Computed values

When the (011) surface plane of orthorhombic SrIrIn6 in Pmma, #51 (Sr (out of SrIn2) termination above In, In, 2 In (out of SrIn2) and Ir) is calculated with DFT (r2SCAN), the work function is 3.19 eV. We ran DFT (r2SCAN) on the (001) surface of YCuOSe in P4/nmm (ending in half a plane of Cu over Se, from the bulk band edges) and found that its electron affinity is 3.40 eV. We ran DFT (r2SCAN) on a random solid solution of Ti2.2Mn0.8AlC in Pm-3m, #221 and found that its mean sizes of spin moments in atomic spheres (Ti) is 0.12 μB and its mean sizes of spin moments in atomic spheres (Mn) is 3.04 μB. When a dilute Pd solute in Mn2Al3 in P4132 is calculated with DFT (r2SCAN) (remark: it replaces Al; with a chemical potential of -0.16 eV for the replaced atom), the heat of solution from its element is -1.35 eV. When In at the Cd position in monoclinic Mg5CdS6 in C2/m, #12 (at the chemical potential limit most favorable to the defect) is calculated with r²SCAN with HSE06 band edges, the formation energy with Fermi level at valence band top (charge +1) is -1.75 eV and the formation energy with Fermi level at valence band top (charge -1) is 3.47 eV. We ran DFT (r2SCAN) on Nb and Ti on each other's sites in TiNb2O7 in Cm (charge: 0) (remark: Another defect let the crystal relax to a form that is 3 meV per atom lower, so the crystal is unstable at 0 K, and these numbers are for the undistorted form) and found that its energy to exchange two nearby atoms is -0.80 eV. When Sb at the Se position in triclinic Nb2Se9 in P-1, #2 (2i site at (0.08, 0.84, 0.17), under the growth conditions most favorable for the defect) is calculated with r²SCAN+rVV10 with HSE06 band edges (remark: further charges may be stable), the formation energy with Fermi level in mid gap is 1.64 eV. We ran r²SCAN with HSE06 band edges on a vacancy on the Bi sublattice in kyawthuite (bismuth antimonate) in C2/c, #15 (remark: further charges may be stable) and found that its zero phonon line (electron capture at charge +1) is 2.81 eV and its relaxation energy (electron capture at charge +1) is 2.33 eV. We ran r²SCAN with HSE06 band edges on Li on Zn's site in MgZnO2 in R-3m (remark: further charges may be stable) and found that its unpaired electrons (charge 0) is 1 and its unpaired electrons (charge -1) is 0.00. When the (310) surface plane of cubic CoGa4 in Im-3m, #229 (half a plane of CoGa2 termination above 2 Ga) is calculated with DFT (r2SCAN), the outer atoms move out from slab middle (Co) is -2.53 Å and the outer atoms move out from slab middle (Ga) is -0.82 Å. We ran r²SCAN+rVV10 on the (0001) surface of BiSiSe3 in R-3 (ending in 3 Se over Si, from the bulk band edges) and found that its ionization potential is 5.41 eV. We ran DFT (r2SCAN) on the (100) surface plane of cubic UCr2Al20 in Fd-3m, #227 (half a plane of Al termination above Al and, on the other side, half a plane of Al termination above 2 Al) and found that its mean surface energy is 1.28 J/m² and its mean tensile surface stress averaged over directions is 1.7 N/m. When C on O's site next to N on O's site in monoclinic ZrO2 in P21/c is calculated with hybrid DFT (HSE06) (remark: C_O–N_O(+7) may not be converged; C_O(+6) may not be converged; a level of C_O–N_O may be missing), the binding energy (positive if they attract) (Fermi level at the host's own trapped hole's level) is -4.64 eV. Experiment gives Mo2N (phase not stated) a work function of 5.33 eV. We ran DFT (r2SCAN) on the (001) surface plane of orthorhombic dimolybdenum nitride in Pbcn, #60 (Mo termination above N) and found that its work function is 3.53 eV. We ran r²SCAN with HSE06 band edges on interstitial Ta in monoclinic LaTaO4 in P21/c (remark: further charges may be stable) and found that its zero phonon line (hole capture at charge +3) is 3.84 eV, its relaxation energy (hole capture at charge +3) is 1.29 eV, its emission peak if radiative (hole capture at charge +3) is 2.55 eV and its emission width at 300 K (hole capture at charge +3) is 0.69 eV. When a random solid solution of SrGd1.75Y0.25O4 in Pnma, #62 is calculated with DFT (r2SCAN), the formation energy is -3.52 eV per atom. We ran hybrid DFT (HSE06) on Ca at the Y position in hexagonal yttrium fluoride in P6_3/m, #176 (remark: further charges may be stable) and found that its transition level above valence band (0/-1) is 1.22 eV and its transition level below conduction band (0/-1) is 9.21 eV. We ran DFT (r2SCAN) on the (101) surface of In4GeS3 in I4/mmm (ending in InS over InGe) and found that its work function is 4.33 eV. We ran r²SCAN+rVV10 with HSE06 band edges on a Se-on-S antisite defect in rhombohedral MgGa2Se2S2 in R-3m, #166 (at the chemical potential limit most favorable to the defect) and found that its formation energy with Fermi level in mid gap is 0.04 eV. We ran r²SCAN+rVV10 with HSE06 band edges on Ba on Cs's site in CsCdAsSe3 in P21/c and found that its transition level above valence band (+1/-1) is 1.53 eV and its transition level below conduction band (+1/-1) is 1.29 eV. When the (110) surface of Ir3Sn7 in Im-3m (ending in half a plane of Sn over Sn and Ir) is calculated with DFT (r2SCAN), the work function is 4.57 eV. We ran r²SCAN+U on a random solid solution of Sr2Mo0.25Ru0.75O4 in I4/mmm, #139 (remark: One of its two starts of the spins gave no result, and may have been far lower, so its energies are only upper limits) and found that its mixing energy is -8.3 meV/atom, its interaction parameter is -0.312 eV per shared site, its net spin moment is 0.18 μB/atom, its density is 5.82 g/cm³ and its volume above Vegard's law is -0.3 %. We ran DFT (r2SCAN) on the (210) surface plane of tetragonal Mg2TiRh5B2 in P4/mbm, #127 (Mg termination above Mg and TiRh3) and found that its work function is 3.95 eV. When a vacancy on the O sublattice in rhombohedral Ba4SrSn5O15 in R-3m, #166 (9e (0.5, 0, 0), under optimal growth conditions for forming this defect) is calculated with r²SCAN with HSE06 band edges (remark: further charges may be stable; The perfect crystal gains by a distortion that a defect or a carrier set off in another calculation, so it is probably unstable at 0 K, and these numbers are for the undistorted form), the formation energy with Fermi level in mid gap is -1.23 eV.